r²SCANh run on Au3In(CN)6 [P-31m] finished: calculated band gap = 3.04 eV